Calculated properties

compound, space group, system, functional, remark, result
hexagonal Ge1 Sn1, P63/mmc, -, r²SCAN+D3(BJ), -, electronic density of states near the Fermi level (within about 0.2 eV) 0.484 states/eV per atom; Fermi-surface average of vF 10.46 10⁵ m/s
hcp La, -, -, PBEsol+SOC, -, electronic density of states near the Fermi level (within about 0.2 eV) 1.721 states/eV per atom
cubic Ni3 Pd1, Fm-3m, -, DFT-r2SCAN, -, electronic density of states near the Fermi level (within about 0.2 eV) 1.018 states/eV per atom; Fermi-surface average of vF 3.634 10⁵ m/s; spin polarisation in the vicinity of the Fermi level -71.24 %; largest on-site spin moment 0.759 Bohr magnetons
tetragonal Al1 Au1 Ni6, P4/mmm, -, revTPSS, -, electronic density of states near the Fermi level (within about 0.2 eV) 1.024 states/eV per atom; spin polarisation in the vicinity of the Fermi level -50.77 %; largest on-site spin moment 0.416 Bohr magnetons
Pd2GeSi, P21/m, +2.25% uniaxial strain along [010], DFT-PBE, -, electronic density of states near the Fermi level (within about 0.2 eV) 0.273 states/eV per atom
rhombohedral I1 P1 Zn2, R-3m, -, DFT-r2SCAN, -, electronic density of states near the Fermi level (within about 0.2 eV) 0.181 states/eV per atom; Fermi-surface average of vF 5.618 10⁵ m/s
tetragonal Bi1 P1 Ru4, P4mm, -, DFT-r2SCAN, -, electronic density of states near the Fermi level (within about 0.2 eV) 0.833 states/eV per atom
orthorhombic Co1 Ni2 Si6, Immm, -1.5% biaxial (001) strain at constant perpendicular cell length, DFT-r2SCAN, -, electronic density of states near the Fermi level (within about 0.2 eV) 0.115 states/eV per atom
monoclinic Ge2 Ni3 Ru1 Si2, Pm, -, DFT-PBE, -, electronic density of states near the Fermi level (within about 0.2 eV) 0.290 states/eV per atom
monoclinic Mo1 N4 Ti2 V1, Cm, +3.6% biaxial (010) strain at constant perpendicular cell length, DFT-PBE, -, electronic density of states near the Fermi level (within about 0.2 eV) 0.470 states/eV per atom; strain energy 41.41 meV/atom; avg. in-plane stress (+ = tension) 17.38 GPa
orthorhombic Si1 Ti1, Cmmm, under biaxial strain of +4.5% in the (001) plane, PW91, -, electronic density of states near the Fermi level (within about 0.2 eV) 0.673 states/eV per atom
SbBN2, R3m, on the lattice of AlBN2, vdW-DF-C09, -, electronic density of states near the Fermi level (within about 0.2 eV) 0.140 states/eV per atom
rhombohedral Si1 Sn9, R3m, -, r²SCAN+rVV10, doubtful, electronic density of states near the Fermi level (within about 0.2 eV) 0.042 states/eV per atom
hexagonal Au2 In1, P63/mmc, -, DFT-PBE, -, electronic density of states near the Fermi level (within about 0.2 eV) 0.286 states/eV per atom
orthorhombic Al1 K1 S1 Te1, Pmm2, under 4.5 GPa pressure, DFT-PBEsol, -, electronic density of states near the Fermi level (within about 0.2 eV) 0.037 states/eV per atom
hexagonal Ga1 Mn1 Pt1, P63/mmc, under biaxial strain of -0.8% in the (0001) plane, DFT-PBE, -, electronic density of states near the Fermi level (within about 0.2 eV) 0.525 states/eV per atom; spin polarisation in the vicinity of the Fermi level -33.46 %; largest on-site spin moment 3.191 Bohr magnetons